Computed values

CO adsorbed on Mo(110) precovered with 10.7 CO per nm², 1.12 nm² cell by rev-vdW-DF2 => shortest bond from adsorbate C to surface Mo 2.03 Å, C-O bond length within the adsorbate 1.16 Å